First-principles data

| Crystal | System | Functional | Remark | Result |
|---|---|---|---|---|
| hydroxylated α-cristobalite SiO2(101) (4.9 OH/nm², single silanols) | etch step (*O)3Hf(OH) + HF(g) + H2O(g) → (*O)3HfF + H2O(g) + H2O(g) (HF replacing OH, with H2O as the proton's relay; Hf in place of the reacting Si atom), simulation box with 1.63 nm² in-plane area | r2SCAN+rVV10 | a lower adsorbed state, with the proton already passed, may exist | E_coads(with ZPE) − E_coads(without ZPE) for both molecules before reaction 0.22 eV |
| clean Cu(111) surface | O atom (bonded to C and Si, and to Cu of the surface; one of 2 alike) of intact adsorbed Si(nPr)(OMe)3, adsorbed at a surface density of 0.67 × 10¹⁴ per cm² | PBEsol ΔSCF on r2SCAN+rVV10 geometries | not checked against measurements | core-level O 1s binding-energy shift (relative to O bonded to C and Si in gaseous Si(nPr)(OMe)3, after adding the adsorbate-free surface's work function) -0.18 eV |
| film of HfO2 on SiO2-covered Si(110) | Si atom (bonded to 1 O at 1.66 Å and 3 Si at 2.38 to 2.40 Å; 0.6 Å into the Si from the Si/SiO2 interface at the channel's lower face) in a stack | PBEsol ΔSCF on HSE06 geometries | atoms' shifts narrowly missed their lab check; one small model of the interface; the frozen core made Si's shifts 12% too large in test molecules | Si 2p binding energy shift relative to the average inside the Si layer 0.79 eV; initial-state shift ΔEB of the Si 2p level relative to its mean in the interior of the silicon 0.42 eV; Si 2p final-state shift vs. the mean BE inside the Si layer 0.37 eV |
| p(2×1)-O/Mo(110) (0.5 ML, threefold hollow) | surface Mo atom (bonded to O and 10 Mo, and to O of the adsorbate; 1.1 Å below the adsorbate-free surface's top heavy atom) beside intact adsorbed CF3COOH, adsorbed at a surface density of 0.89 × 10¹⁴ per cm² | PBEsol ΔSCF on r2SCAN+rVV10 geometries | its lab check passed, but had no case like this; at best metastable, as a reacted form is lower | binding energy Eb of the molybdenum 3d5/2 level with respect to the Fermi energy after calibration to one experimental line 228.19 eV; EB(Mo 3d5/2) − EB(substrate Mo 3d5/2) 0.29 eV |